Simulation summary

| compound | symmetry | system | theory | remark | magnetic moment [μB/atom] |
|---|---|---|---|---|---|
| YbMnSb2 | P4/nmm | spins parallel | MS-B86bl | 4f moments left out | 0.9 |
| NbCu7 | Fm-3m | - | HISS | - | 0.3 |